Q: What does HSE06 ΔSCF give for a Si atom (bonded to 1 F at 1.59 Å and 3 C at 1.86 to 1.89 Å; bonded to the added F; 0.8 Å into the 4H-SiC from the interface at the Si face (0001) of 4H-SiC) at a Si dangling bond (backed by three C) with added F (charge 0; 0.1 Å into the 4H-SiC from the interface at the Si face (0001) of 4H-SiC) in a stack of SiO2 on 4H-SiC(0001) and (000-1) (remark: atoms' shifts narrowly missed their lab check; one small model of the interface; the frozen core made Si's shifts 12% too large in test molecules)?
A: The Si 2p binding energy shift with respect to the same atom without the defect is 1.03 eV.